First-principles data

Within PBE, La2CoNi7Zn2 (P-6m2, no. 187) (remark: doubtful: it includes the strain energy of another functional's geometry) is found to have an enthalpy of mixing ΔH_mix from the P-6m2 end members LaNi4Zn and LaCo4Zn of 12.44 meV atom⁻¹.